{"compound": "SnHf2O6", "space_group": "C222, No. 21", "method": "MACE-MPA-0 (machine-learned potential)", "remark": "without LO-TO splitting", "highest-frequency Γ mode without LO–TO splitting [cm-1]": 870}
{"compound": "PNbS4", "space_group": "I-4, No. 82", "system": "(001) in-plane biaxial strain of -2%", "method": "SevenNet-l3i5 (machine-learned potential)", "remark": "without LO-TO splitting", "highest-frequency Γ mode without LO–TO splitting [cm-1]": 397}